At the DFT-HSE06 level, a slab model of the (11-20) surface of RhPd (about 10 Å thick, with Li for the outermost Pd) shows a theoretical electronic band gap of 0.0 eV.

At the TPSS level, IrSbP (0 1 0) [P2_1/c, monoclinic] (6.2 Å film) shows a theoretical electronic band gap of 0.5 eV.